Calculated properties

Ti6Ru2CoNiCu2 (I4mm); PET-OMat-S (machine-learned potential) (remark: doubtful: the cell and its end members may not have kept one structure); excess enthalpy over a mechanical mixture of P4mm Ti3RuCoCu and P4mm Ti3RuNiCu: 2.175 meV atom⁻¹